r2SCAN+U predicts that Li2BaNiO4 [I-42m, #121] has a highest magnetic moment on any atom of 2.01 Bohr magnetons, a net magnetization of 0.46 T and a ferromagnetic stabilization energy relative to the lowest competing magnetic order of 13 meV per magnetic atom.

DFT-PBE gives Mg6As2O11 [P-1, #2] a net magnetic moment μ of 0.00 Bohr magnetons per atom.

DFT-PBE predicts that LaMgCu2 [P63/mmc, #194] has a shear modulus G of 20 GPa and an E of 54 GPa.

HSEsol gives MgInPTe [Cc, #9] a computed E_g of 2.19 eV.

r2SCAN+rVV10 predicts that Na2OsTaO6 [C2/m, #12] has a highest magnetic moment on any atom of 1.21 Bohr magnetons, a net magnetization of 0.00 T, a magnitude of the spin polarization at the Fermi level of 0.0 % and a ferromagnetic stabilization energy relative to the lowest competing magnetic order of -177 meV per magnetic atom.

G₀W₀@r2SCAN gives rhombohedral CsGeI3 (start: r²SCAN) a minimum direct band gap E_g (G0W0 on r2SCAN) of 1.43 eV and an energy of the minimum direct gap above E_g in r²SCAN-based G₀W₀ of 0.00 eV. Experiment gives it a band gap of 1.63 eV.

r2SCAN+rVV10 predicts that MgZr2I6 [P-3m1, #164] has a cell volume per atom of 31.7 Å³ per atom.

r2SCAN+U predicts that inverse spinel Mg2TiO4 [Imma, #74] has a net magnetic moment μ of 0.00 Bohr magnetons per atom.

DFT-HSE06 gives SrF2 [Pnma] a computed E_g of 9.42 eV.

DFT-r2SCAN predicts that Cr2GeC MAX phase has a cell volume per atom of 11.9 Å³ per atom.

DFT-r2SCAN gives Sr2FeO3F [P4/nmm, #129] a ρ_calc of 5.07 g cm⁻³, an E_hull (compound itself excluded from the hull) of 6 meV per atom and an atomisation energy per atom of 5.40 eV per atom.

DFT-r2SCAN predicts that ZrFeBe2 [R-3m, #166] has a computed E_g of 0.00 eV.

r2SCAN+U predicts that V3MoO6 [R3, #146] has a ρ_calc of 5.40 g cm⁻³ and an E_hull (compound itself excluded from the hull) of 13 meV per atom.

r2SCAN+U gives CoCrF6 [P21/c] a cell volume per atom of 11.8 Å³ per atom.

DFT-r2SCAN gives a neutral K vacancy in KAgF2 [I41/amd] an E_f(V_X) for the least electronegative element X of 4.44 eV and a M_tot(with vacancy) − M_tot(pristine) of 0.98 Bohr magnetons.

DFT-r2SCAN predicts that LuRu3B2 [P6/mmm, #191] has a shear modulus G of 113.8 GPa and an E of 295 GPa.

DFT-r2SCAN gives TaWB2 [Amm2, #38] a shear modulus G of 216.1 GPa and an E of 532 GPa.

DFT-r2SCAN gives KCuCoS2 [I-4m2] an energy lowering from the trial's own spin structure to the most stable one found, whether collinear or non-collinear of 0.0 meV per magnetic atom, an energy gain of noncollinear order at fixed geometry of 0.0 meV per magnetic atom, a noncollinear stabilization energy relative to the most stable collinear configuration of 0.0 meV per magnetic atom, a noncoplanar stabilization energy relative to the most stable coplanar or collinear spin configuration of 0.0 meV per magnetic atom, a μ₀M (noncollinearity allowed) of 0.00 T and a net magnetisation per magnetic atom with non-collinear spins allowed of 0.00 Bohr magnetons.

DFT-HSE06 gives LiCaF3 [R3c, #161] a computed smallest direct gap of 9.66 eV.

DFT-r2SCAN predicts that Ca2GdSiBr3 [P4/mmm] has a cell volume per atom of 29.5 Å³ per atom.

r2SCAN+U+rVV10 predicts that MnSbF8 [C2, #5] has an E_form of -2.52 eV per atom.

DD-r2SCANH with spin-orbit coupling predicts that GeO [R3m] has a computed E_g of 2.46 eV.

DFT-HSE06 predicts that Ag2S [Cmcm] has a computed smallest direct gap of 2.11 eV. In the lab, Ag2S (P21/c) shows a band gap of 1.1 eV (approximate).

DFT-r2SCAN predicts that MnCoB [P-62m, #189] has a highest magnetic moment on any atom of 2.99 Bohr magnetons, a net magnetization of 1.69 T, a magnitude of the spin polarization at the Fermi level of 38 % and a ferromagnetic stabilization energy relative to the lowest competing magnetic order of 126.8 meV per magnetic atom.